Simulation summary

According to r²SCAN, an O vacancy occupied by a single H atom in amorphous In-Ga-Sn-O (In:Ga:Sn = 4:1:1) (remark: a learned potential made the glass; not checked against measurements) has a standard deviation of the per-H reaction energy for H uptake by the vacancy from H2 gas across sites, charge state 0 when empty, +1 when filled, E_F at the conduction band minimum of 0.33 eV and a standard deviation of the per-H reaction energy for H uptake by the vacancy from H2 gas across sites, charge state +2 when empty, +1 when filled, E_F at the conduction band minimum of 0.42 eV.